trigonal Be₆S₅O (space group P31m), +1.6% biaxial strain in (0001), no Poisson relaxation by PET-MAD-S 1.6 (machine-learned potential) -> strain energy Es 5.692 meV per atom, average of the two in-plane principal stresses (tension taken as positive) 4.220 GPa
orthorhombic LaYPtRh (space group Amm2) by HSE06 hybrid DFT -> cell volume per atom 22.9 Å³ per atom
cubic CoPt₃Si₈ (space group Pm3̄m) by SOGGA -> D(E) averaged from about 0.4 eV below to about 0.4 eV above EF 0.184 states/eV per atom, highest zone-center phonon frequency of the computed cell 436.6 cm⁻¹, mixing energy relative to CoSi₂ and PtSi₂ in the Fm3̄m structure -12.30 meV per atom
trigonal NiCu₂ (space group P3̄m1) by DFT (PBEsol) -> D(E) averaged from about 0.2 eV below to about 0.2 eV above EF 0.590 states/eV per atom, average Fermi velocity 4.778 10⁵ m/s
cubic VMo (space group Fd3̄m) by DFT (PBEsol) (remark: without LO-TO splitting) -> top zone-centre optical mode 300 cm⁻¹
tetragonal RhIn₂ (space group I4/mcm) by AM05 -> heat of formation -0.32 eV per atom
hexagonal Zr₂SnN (space group P6₃/mmc) by MACE-MPA-0 (machine-learned potential) -> heat of formation -1.14 eV per atom
trigonal In₂AlAsSb₂ (space group P3m1) by N12 -> lowest optical-branch frequency at the BZ center (negative for an imaginary mode) 26.20 cm⁻¹
hexagonal SrLiSb (space group P6̄m2) by AM05 -> calculated minimum direct energy gap 0.905 eV
trigonal SrAg₂Se₂ (space group P3̄m1) by HSE06 hybrid DFT -> elastic modulus C13 33.05 GPa, elastic modulus C33 79.89 GPa, elastic modulus C44 17.58 GPa, isotropic Poisson ratio (VRH) 0.314, speed of sound (longitudinal, polycrystalline) 3.566 km s⁻¹, transverse elastic wave velocity in the polycrystal 1.856 km s⁻¹
rhombohedral CdMgSSe (space group R3m) by HSE06 hybrid DFT -> calculated energy band gap 2.20 eV
monoclinic Sr₂Ga₂Al₂TeS₇ (space group Cm), uniaxial [100] strain of -1.2% by r2SCAN meta-GGA (remark: doubtful: two programs disagree under PBEsol) -> longest S–X distance (X = first-shell neighbor) 2.301 Å
cubic Mg₂C (space group Fm3̄m), +3% biaxial strain parallel to (001) by r²SCAN+D4 -> lowest optical-branch frequency at the BZ center (negative for an imaginary mode) 344.4 cm⁻¹, average electronic part of the relative permittivity 8.203, directionally averaged long-wavelength refractive index 2.864
tetragonal Ti₂Pt (space group I4/mmm) by r2SCAN meta-GGA -> lowest optical-branch frequency at the BZ center (negative for an imaginary mode) 142.7 cm⁻¹
NbRh3 (space group Pm-3m) by HSE06 hybrid DFT (remark: without LO-TO splitting) -> top zone-centre optical mode 234 cm⁻¹
rhombohedral TaO₂H (space group R3m) by DSH -> calculated energy band gap 5.40 eV
TaRh2Al (space group P4/mmm), on the lattice of WRh2Al by WC+SOC -> D(E) averaged from about 0.2 eV below to about 0.2 eV above EF 0.473 states/eV per atom, average Fermi velocity 6.280 10⁵ m/s
orthorhombic LaPdAs (space group Cmcm) by r2SCAN meta-GGA -> theoretical density 7.896 g/cm³, mean NN distance 2.774 Å, lattice parameter a 4.404 Å, b-axis lattice constant 7.629 Å, c-axis length 8.017 Å, avg. NN distance at the La site (11 neighbors) 3.238 Å
orthorhombic VWP₂ (space group Pmc2₁) by N12 -> calculated energy band gap 0.00 eV
tetragonal CdSn₄S₅ (space group I4) by SevenNet-l3i5 (machine-learned potential) (remark: without LO-TO splitting) -> top zone-centre optical mode 213 cm⁻¹
trigonal BeZn₅Se₆ (space group P3m1) by SOGGA -> average electron effective mass 0.11 mₑ
rhombohedral BaPdInGa (space group R3m) by r²SCAN+SOC -> cell volume per atom 27.0 Å³ per atom
orthorhombic Hf₃Co₆Al₂In (space group Immm) by DFT-LDA (remark: doubtful: it includes the strain energy of another functional's geometry) -> mixing energy relative to HfCo₂Al and HfCo₂In in the Fm3̄m structure 2.861 meV per atom
monoclinic Ba₂N₂H (space group C2/c), -2% biaxial strain parallel to (001) by SevenNet-0 (machine-learned potential) -> strain energy Es 3.344 meV per atom, average of the two in-plane principal stresses (tension taken as positive) -1.233 GPa
trigonal Sr₂CaO₃ (space group P3̄m1) by DFT (PBEsol) -> highest zone-center phonon frequency of the computed cell 466.3 cm⁻¹
orthorhombic GaAl₃As₃Sb (space group Amm2) by DFT-LDA -> calculated energy band gap 0.20 eV
Sc6Ga2N (space group Fm-3m) by PET-OMat-S (machine-learned potential) -> heat of formation -0.77 eV per atom
rhombohedral InSe (space group R3̄m) by r²SCAN+D3(BJ) -> lowest optical-branch frequency at the BZ center (negative for an imaginary mode) 40.93 cm⁻¹
CaF2-type CoSi₂, +2% biaxial strain in (001), no Poisson relaxation by DFT (PBEsol) -> e-ph resistivity at 300 K (I ∥ ab) 10.38 μΩ cm, c-axis resistivity due to electron-phonon scattering at 300 K 10.78 μΩ cm, e-ph coupling constant 0.410, average distance an electron travels between collisions at 300 K 9.555 nm; vs measured: unstrained CoSi2 (Fm-3m): resistivity = 15 μΩ cm (single crystal, 298 K, high residual resistivity from defects)
rhombohedral CdHg₃S₃Te (space group R3m) by PET-MAD-S 1.6 (machine-learned potential) -> elastic modulus C44 11.72 GPa, highest zone-center phonon frequency of the computed cell 252.4 cm⁻¹, isotropic Poisson ratio (VRH) 0.381, speed of sound (longitudinal, polycrystalline) 3.102 km s⁻¹, transverse elastic wave velocity in the polycrystal 1.362 km s⁻¹, ΘD (elastic) 150.4 K
hexagonal NaCaP (space group P6̄2m) by optB88-vdW -> mh* (harmonic average over directions) 0.461 mₑ
monoclinic BaSr₇Ge₁₆ (space group Pm) by PET-OMat-S (machine-learned potential) -> heat of formation -0.48 eV per atom